Computed values

zinc blende ZnS (under uniaxial strain of +1% in the [111] direction) was studied in PET-MAD-S 1.6 (machine-learned potential), where its strain energy per atom equals 0.693 meV/atom and its σ_uniaxial (tensile > 0) equals 1.155 GPa.
zinc blende GaP was studied in PBE, where its E_form equals -0.43 eV/atom. In the lab, GaP (F-43m) shows a formation enthalpy of -24.8 kcal/mol (sphalerite, 298 K, from cell with red phosphorus, emf).
Within PBE+D3(BJ), PbSnAs2 (space group R3m) (lattice fixed to that of PbSnP2) is found to have a DOS near EF (about ±0.2 eV) of 0.183 states/eV per atom and an average vF of 3.473 10⁵ m/s.
Within MACE-MPA-0 (machine-learned potential), ScAlO3 (space group R32) (remark: without LO-TO splitting) is found to have a top zone-centre optical mode of 654 cm⁻¹.
Within r2SCAN, YScAl4N6 (space group Cm) is found to have a CBM effective mass of 0.78 m₀.
Within PBEsol, Zn2GeSiN4 (space group Pc) (biaxial ε∥ = -1.5%, (010) plane) is found to have a V/N of 10.6 Å³ per atom.
PbCaTi2O6 (space group P4/mmm) (under 8 GPa pressure) was studied in HSEsol, where its computed E_gap equals 3.24 eV.
zinc blende GaSb (space group F-43m) was studied in PET-MAD-S 1.6 (machine-learned potential), where its V/N equals 28.9 Å³ per atom.